First-principles data

| Compound | Symmetry | Theory | Result |
|---|---|---|---|
| tetragonal GdGeOs2Si | No. 107 | r2SCAN meta-GGA | lightness (L*) 69; color coordinate a* -2; b* 1; CIE 1976 a,b chroma 2 |
| ZnGa | Cmcm | r2SCAN meta-GGA | formation energy 0.1 eV atom⁻¹ |